Within HSE12, SrPb3Cu2O6 (space group C2) (remark: doubtful) is found to have a magnetic moment per atom of 0.00 Bohr magnetons per atom. Within rev-vdW-DF2, a neutral Rh monovacancy (VRh) in CuRh3Y2 (space group R-3m) (24-atom supercell, referenced to the pure elements) (remark: doubtful: it includes the strain energy of another functional's geometry) is found to have an energy of formation of 2.19 eV. Within r2SCAN, BaIrO3 (space group P63mc) is found to have a DOS within ~0.4 eV of E_F of 0.448 states/eV per atom. Within LAK, the (100) surface of Rb5Cl4I (space group C2/m) (13.6 Å film) is found to have a calculated direct band gap of 3.781 eV. Within r2SCAN, Ti3CuAg2S8 (space group R-3m) is found to have a DOS within ~0.4 eV of E_F of 0.328 states/eV per atom, a C11 of 126.3 GPa, a C12 of 65.82 GPa, a C13 of 61.28 GPa, a C33 of 126.7 GPa and a C44 of -6.30 GPa. Within PBEsol, Li6S2Se (space group I4/mmm) (remark: without LO-TO splitting) is found to have an ω_max(Γ) of 480 cm⁻¹. Within PBEsol, the (010) facet of Mo2W3V3 (space group Immm) (6.5 Å thick film) is found to have a DOS within ~0.2 eV of E_F of 1.132 states/eV per atom. The (110) surface of ZrW2MoN2 (space group P4mm) (4.3 Å film) was studied in PBEsol, where its workfunction equals 4.03 eV. Within r2SCAN0, a N dopant on an As site (NAs) (site 6 of 6) in GaIn5As6 (space group P3m1) (1 in every 18 substituted) is found to have a calculated widest band gap in the vicinity of the Fermi level of 0.871 eV and a calculated gap between the highest occupied and lowest unoccupied levels of 0.871 eV. Within HSE06, an Ag dopant on a Cu site (AgCu) (8-fold site) in Ga2Cu3Y (space group Cmmm) (1 in every 18 substituted) is found to have a substitution energy of 0.42 eV. Within SCAN+rVV10, a W dopant on a Sc site (WSc) in B2 CoSc (1 in every 16 substituted) (remark: doubtful: the moment doesn't fit the electron count, so bands are partly filled on this k-mesh) is found to have a calculated gap between the highest occupied and lowest unoccupied levels of 0.000 eV. Within r2SCAN, a Co dopant on a Hf site (CoHf) in HfO2 (space group P42/nmc) (25% Co substitution) is found to have a net spin magnetization integrated over the cell of 5 μ_B and a largest on-site spin moment of 3.157 μ_B.